Computed values

Calculations on wurtzite GaN with Ca on 8.33% of the cation sites and Si on 8.33% of the cation sites (stress-free, one quasi-random Ga40Ca4Si4N48 cell) with r2SCAN meta-GGA (remark: the same calculation in r2SCAN+rVV10 missed its lab check) yield an ion-clamped dielectric constant perpendicular to c of 5.37 and an εzz^∞ (z ∥ c) of 5.52.